DFT results

| formula | case | method | remark | result |
|---|---|---|---|---|
| CH3OH* → CH2OH* + H* on acac-precovered Ir(211) (1.6 acac/nm²) | 1.82 nm² cell, acac: acetylacetonate | harmonic transition-state theory on r²SCAN+rVV10//rev-vdW-DF2 | the same calculation in rev-vdW-DF2 missed its lab check on clean surfaces' barriers; the layer has a lower arrangement that the search missed; the layer rearranges into a higher form than its reference, and a lower one may exist; the search may have missed a lower arrangement of the layer | log10 of the forward rate constant in s⁻¹ (200 °C) 6.1; log10 of the forward rate constant in s⁻¹ (300 °C) 7.2; log10 of the forward rate constant in s⁻¹ (400 °C) 7.9; log10 of the backward rate constant in s⁻¹ (300 °C, per site at unit coverages) 0.6 |
| reaction Al(Me-amd)Cl* → AlCl* + Me-amd* on Al-terminated NiAl(100) | Me-amd: N,N'-dimethylacetamidinate | harmonic transition-state theory on optB88-vdW//rev-vdW-DF2 | the same calculation in rev-vdW-DF2 missed its lab check on barriers | log10 of the forward rate constant in s⁻¹ (200 °C) 6.0; log10 of the forward rate constant in s⁻¹ (300 °C) 7.4; log10 of the forward rate constant in s⁻¹ (400 °C) 8.4 |
| reaction Si3H8* → SiH3SiH2* + SiH3* on Si-terminated CoSi2(111) whose surface already holds 6.3 CH2CHCH2 per nm² | 1.12 nm² cell | harmonic transition-state theory on optB88-vdW//rev-vdW-DF2 | the same calculation in rev-vdW-DF2 missed its lab check on clean surfaces' barriers; the surface itself rearranges; the search may have missed a lower arrangement of the layer; no saddle, and the path may rise further | log10 of the forward rate constant in s⁻¹ (200 °C) -15.6; log10 of the forward rate constant in s⁻¹ (300 °C) -10.3; log10 of the forward rate constant in s⁻¹ (400 °C) -6.7; log10 of the reaction probability per collision from the gas (300 °C, if the layer doesn't block it) -21.2 |
| elementary step Rh(acac)* + H* → Rh* + Hacac* on the Rh(100) surface | Hacac: acetylacetone (enol), acac: acetylacetonate | harmonic transition-state theory on r²SCAN+rVV10//rev-vdW-DF2 | the same calculation in rev-vdW-DF2 missed its lab check on barriers | log10 of the forward rate constant in s⁻¹ (200 °C, per site at unit coverages) -0.6; log10 of the forward rate constant in s⁻¹ (300 °C, per site at unit coverages) 1.8; log10 of the forward rate constant in s⁻¹ (400 °C, per site at unit coverages) 3.5; log10 of the backward rate constant in s⁻¹ (300 °C, per site at unit coverages) 5.1 |